Simulation summary

formula & system & functional & remark & E_seg at the most stable site (reference: most stable site in bulk Cu, negative = bound) [eV] \\
\hline
S in fcc Cu (at the Σ3 (112)[1-10] STGB) & 1.6 solute atoms per nm² & r2SCAN & this method missed its lab check & -0.50 \\